Calculated properties

With PBE0-D3(BJ), we obtain for the gas-phase reaction TiCp(OMe)3 → TiCpH(OMe)2 + HCHO a magnitude of the imaginary frequency at the transition state of 224 1/cm, a TS C-H bond distance (cleaving bond) of 1.582 Å, a TS Ti-O bond distance (cleaving bond) of 2.883 Å and a Ti-H distance of the forming bond at the TS of 1.760 Å.